Calculations on a neutral N interstitial in Ba-Rh-Pd-Au compound Ba6RhPd2Au (R3, No. 146) (30-atom cell, chemical potentials of the pure elements) with rev-vdW-DF2 (remark: doubtful: it includes the strain energy of another functional's geometry) yield a formation energy of -0.9 eV. Calculations on a neutral W antisite on the Se site (site 3 of 3) in W3VS5Se3 (Pm, No. 6) (24-atom cell, chemical potentials of the pure elements) with r²SCAN+rVV10+SOC (remark: doubtful: it includes the strain energy of another functional's geometry) yield a formation energy of 4.4 eV. With r2SCAN meta-GGA, we obtain for a neutral vacancy on the Cs sublattice in tetragonal CsAgCl2 (32-atom cell, chemical potentials of the pure elements) a formation energy of 4.6 eV. With r2SCAN meta-GGA, we obtain for a neutral S vacancy (next to 1 Cd and 3 Zn) in CdZn2S3 (R3m) (24-atom cell, from the pure elements) a formation energy of 3.7 eV. Calculations on a neutral Ge antisite on the Co site (6-fold site) in Zr4Co7Ge6 (zirconium cobalt germanide) (Im-3m, No. 229) (34-atom cell, chemical potentials of the pure elements) with r²SCAN+rVV10 yield a formation energy of 3.4 eV. Calculations on a neutral Ta vacancy (site 1 of 3) in Ta6CrAlC4 (P-6m2) (48-atom cell, from the pure elements) with DFT (PBEsol) yield a formation energy of 3.6 eV. With BEEF-vdW, we obtain for a neutral vacancy on the N sublattice (site 4 of 7) in Hf2Zr4TiN7 (hafnium zirconium titanium nitride) (Cm, No. 8) (42-atom cell, chemical potentials of the pure elements) (remark: doubtful: it includes the strain energy of another functional's geometry) a formation energy of 2.7 eV. With r²SCAN+D3(BJ)-ATM+SOC, we obtain for a neutral vacancy on the Ba sublattice (7-fold site) in Ba-Zn compound Ba4Zn3 (R-3m, No. 166) (28-atom cell, Zn-rich growth conditions) (remark: doubtful: it includes the strain energy of another functional's geometry) a formation energy of 1.5 eV. With r2SCAN meta-GGA, we obtain for a neutral W vacancy (16-fold site) in V9W4 (R-3m) (52-atom cell, V-rich) a formation energy of 5.8 eV. Calculations on a neutral vacancy on the vanadium sublattice in VB3 (vanadium boride) (C2/m, No. 12) (24-atom cell, V-rich growth conditions) with vdW-DF3-opt1 (remark: doubtful: it includes the strain energy of another functional's geometry) yield a formation energy of 4.8 eV. Calculations on a neutral vacancy on the Zr sublattice (4-fold site) in Zr3SiO8 (I-42m, No. 121) (24-atom cell, chemical potentials of the pure elements) with DFT (PBEsol) yield a formation energy of 16.5 eV. Calculations on neutral interstitial P in Y2Ir5P2 (yttrium iridium phosphide) (P4/mmm, No. 123) (36-atom cell, chemical potentials of the pure elements) with DFT-LDA (remark: doubtful: it includes the strain energy of another functional's geometry) yield a formation energy of 2.5 eV.